First-principles data

With PET-MAD, harmonic (on a structure that the potential relaxed and DFT didn't), we obtain for TlAlSiTe4 in I222, #23 (element: Tl) a lowest Γ-point optical phonon frequency from a machine-learned potential (negative if imaginary) of 16 cm-1, a maximum phonon frequency at Γ from a machine-learned interatomic potential (no NAC) of 375 cm-1, a lowest cell-doubling zone-boundary phonon frequency (MLIP, imaginary modes shown as negative) of 18 cm-1, a largest imaginary phonon frequency from a machine-learning potential (given as negative, 0 if none) of 0 cm-1, a highest phonon frequency from a machine-learned interatomic potential of 384 cm-1 and a mean phonon frequency ⟨ω⟩ (MLIP) of 142 cm-1.
Calculations on layered LiRhO2 with HSE06 yield a calculated E_gap of 3.4 eV.
With r2SCAN+D4, we obtain for Hg(NH2)Br in Pmma a volumetric mass density of 5.95 g/cm³ and a ΔE vs. competing phases of 114 meV/atom.
Calculations on WB2O6 in C2/c, #15 with at 0 K, the Pockels tensor yield a largest clamped electro-optic coefficient of 0.00 pm/V, a clamped n³r/ε in the optimal direction (ε parallel to the applied field) of 0.00 pm/V and a maximum n³r (clamped) of 0.00 pm/V.
Calculations on Al6PbSi4 in R-3c, #167 with r2SCAN yield an α_sol (flat surface) of 17 %, a −Re(ε)/Im(ε) at a wavelength of 350 nm of 1.91, a R(350 nm) of 81 %, a T_vis (daylight, 10 nm thick film) of 8 %, a reflectivity difference ΔR between polarisations at λ = 350 nm of 2 points and a second-largest principal plasma energy ħω_p as a fraction of the largest of 0.86.
Calculations on RbYI3 in P63/mmc with r2SCAN+rVV10 yield a lowest of the three principal plasma energies of 0.98 eV and an α_sol (flat surface) of 81 %.
Calculations on Cu2AuVS4 in P-42m, #111 (temperature: 300) with Boltzmann equation in PET-OMat, on a structure that the potential relaxed and DFT didn't yield a Tr(κL)/3 at room temperature (BTE, ML interatomic potential) of 1.94 W m⁻¹ K⁻¹, a lattice thermal conductivity along the most conductive direction at room temperature from the Boltzmann transport equation with a machine-learned potential of 2.11 W m⁻¹ K⁻¹, a Boltzmann-transport lattice thermal conductivity κl along the poorest-conducting direction at room temperature from a machine-learned force field of 1.60 W m⁻¹ K⁻¹, a highest-to-lowest directional ratio of lattice thermal conductivity κl at room temperature obtained by solving the BTE with a machine learning potential (MLP) of 1.32, an average isotopically pure lattice thermal conductivity at room temperature (BTE, machine-learning potential) of 1.95 W m⁻¹ K⁻¹ and an average phonon linewidth-to-frequency ratio at room temperature from the Boltzmann transport equation with a machine-learned interatomic potential of 4.6 %.
Calculations on LuMo6Se8 in R-3, #148 with r2SCAN yield an atomic volume of 20 A^3/atom.
With phonons alone in PBEsol, at 300 K, we obtain for Ca2TlN in Cmcm, #63 an electron mean free path at room temperature of 3.7 nm.
Calculations on CaCu4Ga in P-6m2, #187 with PBE yield a net magnetization of 0.0 Bohr magnetons per atom.
With r2SCAN+rVV10, we obtain for Cs2Mg4In2P3 in I4/mmm, #139 an atomic volume of 30 A^3/atom.
With r2SCAN, we obtain for ScMoRu2 in Fm-3m, #225 an electrical resistivity due to phonon scattering at room temperature in the direction of highest conductivity, calculated with r²SCAN of 60.10 μΩ cm, a ρ_max/ρ_min over crystal directions in r2SCAN of 1, a phonon contribution to the resistivity at 77 K (Ziman formula, r2SCAN meta-GGA) of 9.82 μΩ cm, a phonon-limited temperature coefficient of resistivity α (r2SCAN, 300 K) of 0.36 % per K, a Drude relaxation time at room temperature (r2SCAN) of 5.1 fs and an unscreened plasma frequency ωp from the r²SCAN functional of 4.00 eV.
Calculations on Ba2ScF7 in Immm with r2SCAN yield an atomic volume of 15 A^3/atom.
Calculations on Zr2MoRu in Fm-3m, #225 with PBE yield a formation enthalpy of -0.3 eV atom⁻¹.
With HSE06, we obtain for ScHSe in P-6m2, #187 a calculated E_gap of 1.5 eV.
Calculations on NaLiBa2F6 in Fm-3m, #225 with r2SCAN yield a high-frequency relative permittivity of 2.44, a frequency of the lowest-lying optical mode of -79 cm-1 and a highest optical phonon frequency for q → 0 including the nonanalytic term of 509 cm-1.